DFT results

crystal, system, theory, remark, result
an interstitial O2 molecule in amorphous InGaZnO4 of low density (5.24 g/cm³), "at a site beside a void where it rests at charge 0 as a triplet O2 molecule, with O bonded to no metal, and O bonded to no metal", DD-PBE0, "a learned potential made the glass; not checked against measurements, and a related check on crystals missed; one site in one model", effective correlation energy U -0.05 eV
N on O's site in amorphous In-Ga-Zn oxide (In:Ga:Zn = 1:1:4), "at an O site originally bonded to Zn at 1.99 Å, Zn at 2.03 Å, Zn at 2.04 Å, Zn at 2.09 Å", HISS, "a learned potential made the glass; not checked against measurements, and a related check on crystals missed; a single hole may be bound too weakly; one site in one model", effective correlation energy U 0.04 eV
O interstitial in amorphous Ga-Zn-O (Ga:Zn = 5:1), "at the position where it settles into a peroxide moiety at charge 0, one O bridging Ga atoms at 1.93 and 1.95 Å, the other bridging Ga atoms at 2.02 and 2.04 Å", DD-PBE0, "a learned potential made the glass; not checked against measurements, and a related check on crystals missed; a single hole may be bound too weakly; one site in one model; includes a lasting rearrangement of the glass", effective correlation energy U -0.54 eV
C_Si near the 4H-SiC(1-100)/SiO2 interface, "1.1 Å into the 4H-SiC from interface 1, at a site bonded to 3 C + 1 O", HISS, one site in one model; includes a wider rearrangement of the stack; its rebonding leaves an atom further out short of a bond; the same calculation in HSE06 missed its lab check, effective correlation energy U_eff at charge state +1 -0.21 eV
an As vacancy near the interface of Al2O3 on cation-terminated In0.5Ga0.5As(001), "7.9 Å into the In0.5Ga0.5As from interface 2, the lower cation-terminated (001) face of In0.5Ga0.5As against Al2O3, at a site bonded to 2 Ga + 2 In", HISS, one site in one model; the same calculation in HSE06 missed its lab check, effective correlation energy U_eff at charge state +2 -0.55 eV; effective correlation energy U_eff at charge state +1 1.42 eV; effective correlation energy U_eff at charge state 0 -0.09 eV
interstitial H atom close to the interface between SiO2 and Si(001) (model no. 2), "5.3 Å inside a-SiO2 from interface 1, coordinated by 1 O (q = +1) or 1 Si (q = -1)", HISS, one site in one model; its depth differs with its charge; the same calculation in HSE06 missed its lab check, effective correlation energy U_eff at charge state 0 -0.81 eV
O2_i molecule in a-In-Ga-Zn-O at an In:Ga:Zn atomic ratio of 2:1:3, "void-edge site that at charge 0 holds triplet O2 bound end-on to In, O–In = 2.63 Å, distal O not bonded to a metal", HSE06 (relaxed in HSE06), "a learned potential made the glass; not checked against measurements, and a related check on crystals missed; one site in one model", effective correlation energy U 0.08 eV
one N atom replacing one O atom in amorphous In-Ga oxide (In:Ga atomic ratio 2:1), "O site originally coordinated by four In atoms at 2.08, 2.14, 2.15 and 2.40 Å", DD-PBE0, "a learned potential made the glass; not checked against measurements, and a related check on crystals missed; a single hole may be bound too weakly; one site in one model", effective correlation energy U 0.62 eV
interstitial hydrogen close to the interface of m-HfO2(001) with amorphous SiO2, "6.3 Å inside a-SiO2 from interface 1, coordinated by 1 O (q = +1) or 1 Si (q = -1)", HISS, one site in one model; its depth differs with its charge; the same calculation in HSE06 missed its lab check, effective correlation energy U_eff at charge state 0 -1.08 eV
O interstitial in amorphous Ga-Zn-O (Ga:Zn = 1:1), "site hosting a peroxide anion at net defect charge 0, cation–O distances 1.88 Å (Ga) and 1.99 Å (Zn) for one atom, 1.98 and 1.98 Å (both Zn) for the other", HSE06 (relaxed in HSE06), "a learned potential made the glass; not checked against measurements, and a related check on crystals missed; one site in one model", effective correlation energy U -0.70 eV
O2_i molecule in a-In-Ga-Zn-O at an In:Ga:Zn atomic ratio of 4:2:3, "at a site beside a void where it rests at charge 0 as a triplet O2 molecule, with O bonded to In at 2.51 Å, In at 2.64 Å, and O bonded to no metal", DD-PBE0, "a learned potential made the glass; not checked against measurements, and a related check on crystals missed; one site in one model", effective correlation energy U 0.60 eV
near-interface H_i at the GaN(1-100)/SiO2 interface, "5.7 Å into the GaN from interface 1, bonded to 1 Ga + 1 N at charge +1, bonded to 3 Ga at charge -1", HSE, "one site in one model; the H stays a proton, with its electrons on the stack's own atoms; this method missed its lab check", effective correlation energy U_eff at charge state 0 -1.17 eV
an O vacancy near the interface of SiO2 on Si3N4, "0.4 Å into the amorphous SiO2 from interface 1, at a site bonded to 2 Si", HISS, one site in one model; the carrier is trapped on other atoms nearby; the same calculation in HSE06 missed its lab check, effective correlation energy U_eff at charge state 0 3.80 eV; effective correlation energy U_eff at charge state -1 0.71 eV
H interstitial near the amorphous ZrO2/amorphous Al2O3 interface, "1.7 Å inside a-Al2O3 from interface 1, coordinated by 1 O (q = +1) or 1 Al (q = -1)", HSE, "one site in one model; the H stays a proton, with its electrons on the stack's own atoms; this method missed its lab check", effective correlation energy U_eff at charge state 0 -1.56 eV
one N atom replacing one O atom in amorphous In-Ga oxide (In:Ga atomic ratio 3:1), site mean, HSE, "a learned potential made the glass; not checked against measurements, and a related check on crystals missed; a single hole may be bound too weakly", effective correlation energy U -0.38 eV
vacant O site near the boundary between Al2O3 and GaN(0001), "interface 1, GaN (0001) (Ga face)/amorphous Al2O3, d = 2.7 Å into the Al2O3, site bonded to 3 Al atoms", HSE, one site in one model; includes a wider rearrangement of the stack; a nearby site is lower; a lower state of another sort isn't counted; the carrier is trapped on other atoms nearby; not converged with the cell's size; a lower structure may be missing; this method missed its lab check, effective correlation energy U_eff at charge state +1 -1.14 eV
interstitial O2 in amorphous In-Ga-O (In:Ga = 1:2), "void-edge site that at charge 0 holds triplet O2 bound end-on to In, O–In = 2.48 Å, distal O not bonded to a metal", r²SCAN, "a learned potential made the glass; not checked against measurements, and a related check on crystals missed; one site in one model", effective correlation energy U 0.07 eV
"O_i defect in amorphous In-Ga-Zn oxide, cation ratio In:Ga:Zn = 10:1:1", "O_a–O_b peroxo species when q = 0, r(O_a–In) = 2.12 Å, r(O_a–Ga) = 2.15 Å, r(O_b–In) = 2.17, 2.18 Å", DD-PBE0, "a learned potential made the glass; not checked against measurements, and a related check on crystals missed; a single hole may be bound too weakly; one site in one model; a lower form of another sort isn't counted", effective correlation energy U -0.71 eV
V_O near the interfaces of a HfO2/SiO2 bilayer on Si(001), "Hf-coordinated site (CN = 3) in a-HfO2, d = 4.5 Å from interface 2, the first SiO2/HfO2 junction", HISS, one site in one model; a nearby site is lower; a lower state of another sort isn't counted; not converged with the cell's size; a lower structure may be missing; the same calculation in HSE06 missed its lab check, effective correlation energy U_eff at charge state +1 -0.57 eV
vacant O site near the boundary between Al2O3 and Al0.25Ga0.75N(0001), "interface 2, Al0.25Ga0.75N (000-1) (N face)/amorphous Al2O3, d = 4.7 Å into the Al2O3, site bonded to 3 Al atoms", HISS, one site in one model; a lower structure may be missing; the same calculation in HSE06 missed its lab check, effective correlation energy U_eff at charge state +1 0.21 eV
an S vacancy near the interface of amorphous SiO2 on monolayer MoS2, "1.5 Å into the monolayer MoS2 from interface 2, at a site bonded to 3 Mo", TASK, one site in one model; a nearby site is lower; the defect moves or rebonds away from this site; not converged with the cell's size; a broken-symmetry spin state; the same calculation in HSE06 missed its lab check, effective correlation energy U_eff at charge state 0 1.68 eV; effective correlation energy U_eff at charge state -1 0.35 eV
O2_i molecule in a-In-Ga-Zn-O at an In:Ga:Zn atomic ratio of 5:1:6, mean over sites beside voids, DD-PBE0, "a learned potential made the glass; not checked against measurements, and a related check on crystals missed", effective correlation energy U 0.43 eV
H interstitial near the amorphous SiO2/amorphous InGaZnO4 interface, "6.0 Å inside a-SiO2 from interface 2, coordinated by 1 O (q = +1) or 1 Si (q = -1)", TASK, one site in one model; its depth differs with its charge; the same calculation in HSE06 missed its lab check, effective correlation energy U_eff at charge state 0 -2.71 eV
amorphous Ga2O3 containing one interstitial O2 molecule, "site beside a cavity, triplet O2 when q = 0, no metal–O bond at either end", HSE06 (relaxed in HSE06), "a learned potential made the glass; not checked against measurements, and a related check on crystals missed; one site in one model", effective correlation energy U -0.64 eV